Formula & Symmetry & System & Method & Calculated maximum gap around the Fermi energy [eV] & Calculated E_gap (HOMO-LUMO) [eV] \\
\hline
K₃F₂Br & Immm & - & HSE06 & 5.840 & 5.840 \\
Ba₂ZnAs₂ & C2/c & Au at the Zn position, substituted fraction x = 1/6 & GGA-PBEsol & 0.556 & 0.000 \\
YZnPS & - & Se substituting for S in a sheet, 1 in 8 & HSE06 & 1.886 & 1.886 \\
GaAl6P4As3 & Imm2 & Ge substituting for P (site 2 of 2), 1 in 8 & PBE0-1/3 & 1.522 & 0.000 \\